DFT results

Hf2MoWO10 (Cm) was studied in r2SCAN, where its lattice parameter a equals 7.818 Å, its unit-cell parameter b equals 7.539 Å and its c lattice constant equals 7.098 Å.
Within PBEsol, AsInMg10 (Amm2) is found to have a lattice parameter a of 10.20 Å, a unit-cell parameter b of 3.240 Å and a c lattice constant of 15.82 Å.